Calculated properties

When HfClF3 (I4mm) is calculated with DFT (r2SCAN), the r2SCAN high-frequency relative permittivity is 2.44. When Li4BaTe3 (P4/mmm, #123) is calculated with DFT (r2SCAN), the r2SCAN high-frequency relative permittivity is 5.48. We ran DFT (r2SCAN) on Cs2TlBiF6 (Fm-3m) and found that its r2SCAN high-frequency relative permittivity is 2.80. We ran DFT (r2SCAN) on Cu2PtCl6 (R-3) and found that its r2SCAN high-frequency relative permittivity is 7.73. When ArCaCl2 (R-3m, #166) is calculated with DFT (r2SCAN), the r2SCAN high-frequency relative permittivity is 2.29. We ran DFT (r2SCAN) on Sr2YTaO6 (R-3, #148) and found that its r2SCAN high-frequency relative permittivity is 4.04. When HfOSe (P4/nmm, #129) is calculated with DFT (r2SCAN), the r2SCAN high-frequency relative permittivity is 9.95. When Ba3Y2O6 (I4/mmm) is calculated with DFT (r2SCAN), the r2SCAN high-frequency relative permittivity is 3.86. When Ba2PCl (R-3m, #166) is calculated with DFT (r2SCAN), the r2SCAN high-frequency relative permittivity is 5.12. We ran DFT (r2SCAN) on beta-ZnP2 (P21/c, #14) and found that its r2SCAN high-frequency relative permittivity is 9.10. When Cs2TeO3 (P31m, #157) is calculated with DFT (r2SCAN), the r2SCAN high-frequency relative permittivity is 3.00. When Li4SbS2Br3 (P21/m, #11) is calculated with DFT (r2SCAN), the r2SCAN high-frequency relative permittivity is 4.94. We ran DFT (r2SCAN) on LuHf2TaO8 (Fmm2, #42) and found that its r2SCAN high-frequency relative permittivity is 4.60. We ran DFT (r2SCAN) on Ba2SnP4 (I-42d, #122) and found that its r2SCAN high-frequency relative permittivity is 8.92. When Pb2Ac2O7 (Fd-3m, #227) is calculated with DFT (r2SCAN), the r2SCAN high-frequency relative permittivity is 5.17. When CaInI3 (Cmcm, #63) is calculated with DFT (r2SCAN), the r2SCAN high-frequency relative permittivity is 4.76. When HfZrSe2S2 (P3m1) is calculated with DFT (r2SCAN), the r2SCAN high-frequency relative permittivity is 9.11. When Li2BeF4 (P63) is calculated with DFT (r2SCAN), the r2SCAN high-frequency relative permittivity is 1.59. We ran DFT (r2SCAN) on Li6BBiN2 (P1, #1) and found that its r2SCAN high-frequency relative permittivity is 6.12. We ran DFT (r2SCAN) on thiogallate-type CdAl2S4 and found that its r2SCAN high-frequency relative permittivity is 4.71. When NaMoO2 (P-1, #2) is calculated with DFT (r2SCAN), the r2SCAN high-frequency relative permittivity is 8.00. When Na2SrAl4Si4O16 (Iba2, #45) is calculated with DFT (r2SCAN), the r2SCAN high-frequency relative permittivity is 2.46. When KAlICl3 (Pna21, #33) is calculated with DFT (r2SCAN), the r2SCAN high-frequency relative permittivity is 2.61. We ran DFT (r2SCAN) on AgBiOS (P4/nmm, #129) and found that its r2SCAN high-frequency relative permittivity is 9.58. When Li2ZnSiSe4 (Pc, #7) is calculated with DFT (r2SCAN), the r2SCAN high-frequency relative permittivity is 5.04. We ran DFT (r2SCAN) on antifluorite Li2Te (Fm-3m, #225) and found that its r2SCAN high-frequency relative permittivity is 4.56. We ran DFT (r2SCAN) on LuThNbO6 (Imm2) and found that its r2SCAN high-frequency relative permittivity is 5.61. We ran DFT (r2SCAN) on CaIn2S4 (R-3m, #166) and found that its r2SCAN high-frequency relative permittivity is 5.16. When BaB4O7 (C2, #5) is calculated with DFT (r2SCAN), the r2SCAN high-frequency relative permittivity is 3.15. When cubic K2SnCl6 is calculated with DFT (r2SCAN), the r2SCAN high-frequency relative permittivity is 2.83. We ran DFT (r2SCAN) on HgAl2S4 (I-4, #82) and found that its r2SCAN high-frequency relative permittivity is 5.26. When Ag2SnTe2 (P-3m1) is calculated with DFT (r2SCAN), the r2SCAN high-frequency relative permittivity is 21.84.